First-principles data

## B2 Co1 Ta2 (Immm, orthorhombic), (112) surface plane
DFT-r2SCAN results
remark: on (112), with the saddle 0.70 eV below the gas
barrier to splitting gaseous H2O in r2SCAN: 0.00 eV

## Ni2HfSi (P63/mmc), (0001) surface
DFT-r2SCAN results
remark: on the Hf side of (0001), with the saddle 0.94 eV below the gas
barrier to splitting gaseous H2O in r2SCAN: 0.00 eV

## D019 MoRh3 (P63/mmc), (0001) surface
DFT-r2SCAN results
remark: on (0001), with the saddle 0.20 eV below the gas
barrier to splitting gaseous H2O in r2SCAN: 0.00 eV

## A15 Nb3Sn (Pm-3n), (110) surface
DFT-r2SCAN results
remark: on the first side of (110), with the saddle 0.89 eV below the gas
barrier to splitting gaseous H2O in r2SCAN: 0.00 eV

## Ir1 Ti1 (Cmmm, orthorhombic), (110) surface plane
DFT-r2SCAN results
remark: on (110), with the saddle 0.73 eV below the gas
barrier to splitting gaseous H2O in r2SCAN: 0.00 eV

## B2 PdCu (Pm$\bar{3}$m, cubic), (110) surface plane
DFT-r2SCAN results
remark: on (110), O next to Cu and Pd, H to Pd
barrier to splitting gaseous H2O in r2SCAN: 0.58 eV
barrier to splitting adsorbed H2O in r2SCAN: 0.93 eV
transition-state energy for splitting H2O in r2SCAN: 0.58 eV

## In2 Ni1 Sn4 Y2 (Cmmm, orthorhombic), (010) surface plane
DFT-r2SCAN results
remark: on the Y side of (010), with the saddle 0.15 eV below the gas
barrier to splitting gaseous H2O in r2SCAN: 0.00 eV

## Ru3Ir (P63/mmc), (0001) surface
DFT-r2SCAN results
remark: on (0001), O next to Ru, H to Ir
barrier to splitting gaseous H2O in r2SCAN: 0.22 eV
barrier to splitting adsorbed H2O in r2SCAN: 0.77 eV
transition-state energy for splitting H2O in r2SCAN: 0.22 eV
energy of H2O's fragments side by side in r2SCAN: -1.19 eV

## Nb1 Pt3 Ta2 (Pmma, orthorhombic), (100) surface plane
DFT-r2SCAN results
remark: on the NbPt side of (100), with the saddle 0.81 eV below the gas
barrier to splitting gaseous H2O in r2SCAN: 0.00 eV

## NbCo2B4 (Immm), (112) surface
DFT-r2SCAN results
remark: on (112), with the saddle 0.07 eV below the gas
barrier to splitting gaseous H2O in r2SCAN: 0.00 eV

## Ta (Im-3m), (110) surface
DFT-r2SCAN results
remark: on (110), with the saddle 0.58 eV below the gas
barrier to splitting gaseous H2O in r2SCAN: 0.00 eV

## Mo2 Nb2 Ta1 (I4/mmm, tetragonal), (001) surface plane
DFT-r2SCAN results
remark: on (001), with the saddle 0.53 eV below the gas
barrier to splitting gaseous H2O in r2SCAN: 0.00 eV